Calculated properties

Calculations on Ti2FeIr2PdAl2 (P-4m2) with HSEsol yield a calculated electronic band gap of 0.00 eV.
Calculations on LiAgSrGe2 (I-4m2) with r2SCAN yield a calculated electronic band gap of 0.00 eV.
Calculations on CdI2-type SiS2 (P-3m1) (+1.5% uniaxial strain along [11-20]) with HSE06+D3(BJ) yield a calculated electronic band gap of 2.04 eV.
Calculations on Y2Se3 (C2/m) with LDA yield a calculated electronic band gap of 1.05 eV.
Calculations on GaPtYSc (Amm2) with WC yield a calculated electronic band gap of 0.00 eV.
With HSEsol, we obtain for Mo3S3Se2Te (Cm) a calculated electronic band gap of 1.29 eV.
Calculations on KGaO2 (Pna21) (on the lattice of KAlO2) with r2SCAN yield a calculated electronic band gap of 4.10 eV.
With HSE06, we obtain for CsRb2Na3As2 (R-3m) a calculated electronic band gap of 0.68 eV.
With optB88-vdW, we obtain for Au4PtBa (Cmmm) (at 4 GPa) a calculated electronic band gap of 0.00 eV.
Calculations on Ba3SSe2 (Immm) with r2SCAN+D3(BJ)+SOC yield a calculated electronic band gap of 2.28 eV.
With M08-SO, we obtain for Ga2AlNAs2 (Imm2) (uniaxial strain ε = +1.5% along [100]) a calculated electronic band gap of 2.66 eV.
With HSE06, we obtain for CuMgCa (I4mm) a calculated electronic band gap of 0.00 eV.
Calculations on MgCd2Zn2Se5 (I-4m2) with HSE06 yield a calculated electronic band gap of 2.02 eV.
Calculations on 4H-ZnS with PBEsol yield a calculated electronic band gap of 2.12 eV. In experiments on ZnS (P63mc), the band gap is 3.85 eV (4H).
Calculations on AgIrCo (I4mm) with HSE06 yield a calculated electronic band gap of 0.00 eV.
Calculations on CrRh2Sn (I4/mmm) (+1% uniaxial strain along [110]) with HSE03 yield a calculated electronic band gap of 0.00 eV.